Formula & Symmetry & Theory & Shear modulus [GPa] & Young's modulus [GPa] \\
\hline
Mo5PbBa4O10F20 & No. 1 & r²SCAN & 22 & 54 \\